First-principles data

LaMoN3 (Cmcm)
functional: r²SCAN
ΔE<sub>f</sub>: -1.05 eV per atom